r2SCAN gives C₅Mo₂Ta₄ (space group R-3m) a magnetization M of 0.00 μB per atom.

r2SCAN gives BaAl2Sb2O7 (space group R32) a magnetization M of 0.00 μB per atom.

r2SCAN+U gives CuMn₂O₃ (space group P-1) a magnetization M of 0.00 μB per atom.

r2SCAN gives CIn₃ (space group P2₁/c) a magnetization M of 0.00 μB per atom.

r2SCAN+rVV10 gives O₅SnW (space group P1) a magnetization M of 0.00 μB per atom.

r2SCAN gives Ir2SnSi (space group Pmmn) a magnetization M of 0.00 μB per atom.

r2SCAN predicts that As₄La₂Sr₃ (space group R3) has a magnetization M of 0.00 μB per atom.

r2SCAN gives GeN (space group R-3) a magnetization M of 0.00 μB per atom.

r2SCAN gives Na₄SSe₄W (space group P-1) a magnetization M of 0.00 μB per atom.

r2SCAN predicts that Fe9S8 (space group Fm-3m) has a magnetization M of 0.00 μB per atom.

r2SCAN gives GeO₆RuSi (space group P-31m) (remark: the magnetic order is undecided) a magnetization M of 0.00 μB per atom.

r2SCAN+rVV10 predicts that Ag₂O₆SbTa (space group P23) has a magnetization M of 0.00 μB per atom.

r2SCAN predicts that Ga₃In₂N₅ (space group Cmc2₁) has a magnetization M of 0.00 μB per atom.

r2SCAN predicts that LaTaCuSi (space group Pmma) has a magnetization M of 0.00 μB per atom.

HSE06+D3 gives Cu5TeS4 (space group P-3m1) a magnetization M of 0.01 μB per atom.

r2SCAN predicts that CeGe₂Ti (space group P2₁/m) has a magnetization M of 0.03 μB per atom.

r2SCAN+rVV10 gives NO₅P (space group Cc) a magnetization M of 0.00 μB per atom.

r2SCAN+rVV10 gives rock-salt BiSc a magnetization M of 0.00 μB per atom.

r2SCAN predicts that Rh3V2O10 (space group P42/mnm) (remark: the magnetic order is undecided) has a magnetization M of 0.07 μB per atom.

r2SCAN predicts that IrMn₁₁Pd₆ (space group Pmm2) (remark: the magnetic order is undecided) has a magnetization M of 0.22 μB per atom.

r2SCAN predicts that Mn2FeN2 (space group I4/mmm) has a magnetization M of 0.00 μB per atom.

r2SCAN+U gives Cu₂O₅PtRu (space group P-1) a magnetization M of 0.00 μB per atom.

r2SCAN predicts that CoP₄Sr₅ (space group Cmc2₁) has a magnetization M of 0.00 μB per atom.

r2SCAN+rVV10 gives N₂O₇Pt (space group P-3) a magnetization M of 0.00 μB per atom.